Ga4Pt3Ca (P4/mmm) by GGA-PBEsol → mass density 10.30 g/cm³, mean nearest-neighbor separation 2.608 Å, unit-cell edge length a 4.133 Å, c lattice constant 8.537 Å, ⟨d⟩ from the Ca site to its 16 NNs 3.326 Å
Fe2Si (P-3m1), -0.5% biaxial strain in the (0001) plane by TM → volume 10.4 A^3/atom
Ga2SrGe2O8 (P-3) by GGA-PBEsol → second-order elastic constant C44 24.82 GPa, highest zone-center phonon frequency of the computed cell 1007 cm-1, Poisson's ratio from the Hill-averaged bulk and shear moduli 0.347, polycrystalline P-wave velocity 5.478 km s⁻¹, shear sound speed (polycrystalline) 2.654 km s⁻¹, elastic Debye temperature θD 358.7 K
Ga2Al2N3As (P3m1), at 5 GPa by GGA-PBEsol → density of states within about 0.2 eV of the Fermi energy 0.166 states/eV per atom
B2NP (R3m), (10-10) plane strained biaxially by +3% by SevenNet-l3i5 (machine-learned potential) → energy relative to the unstrained structure 26.54 meV atom⁻¹, average in-plane normal stress (+ tensile, − compressive) 16.55 GPa
TiMoWC3 (P-6) by GGA-PBEsol → E_form -0.17 eV per atom
Pd3MgIn2 (P-3m1) by GGA-PBEsol → bulk modulus B0 131 GPa
WHf2N3 (Immm) by GGA-PBEsol → E_form -1.26 eV per atom